Calculations on a Ti-for-C substitution (Ti_C) in orthorhombic silicon carbodiimide nitride [Aea2, No. 41] with DFT-r2SCAN yield a distance from the Ti atom to its nearest neighbour, N (charge -4) of 1.80 Å and a displacement of the Ti atom from the lattice site (charge -4) of 1.28 Å.